Computed values

compound  space group  functional  bulk modulus K [GPa]
Mg2Ag6Al  P42/mnm  DFT (r2SCAN)  91
PtAgO₂  P2/m  DFT (r2SCAN)  141
SnLi₂TeO₆  Pnn2  r2SCAN+rVV10  114
Zr₂CaN₃  Pnma  DFT (r2SCAN)  196